DFT results

AuBa2S3 (space group C2/m) | WC | mean density of states in a window of roughly ±0.4 eV centred on EF 0.099 states/eV per atom
Ni4Ca2PAs3 (space group P-4m2), Se replacing P (Se_{P}), sublattice concentration 1/4 | r²SCAN+SOC | mean density of states in a window of roughly ±0.4 eV centred on EF 0.555 states/eV per atom